First-principles data

compound & case & method & remark & result \\
\hline
antipolar orthorhombic (Pbca) ZrO2 with Fe on 18.8% of the cation sites and compensating vacancies on 4.69% of the O sites & stress-free, one quasi-random Zr26Fe6O61 cell & r2SCAN+rVV10 & - & effective coordination number of Fe 5.1; mean bond length of Fe 2.004 Å; effective coordination number of Zr 6.6; mean bond length of Zr 2.138 Å; effective coordination number of O 3.3; mean bond length of O 2.110 Å \\
antipolar Pbca-HfO₂ with 12.5% of the host cations replaced by iron and 3.12% of the oxygen sites left vacant to compensate & relaxed lattice parameters and positions (zero stress), one Hf₂₈Fe₄O₆₂ SQS, no configurational averaging & r2SCAN+rVV10 & an electronic state is unsure & effective coordination number of Fe 5.4; mean bond length of Fe 2.027 Å; effective coordination number of Hf 6.7; mean bond length of Hf 2.124 Å; effective coordination number of O 3.4; mean bond length of O 2.112 Å \\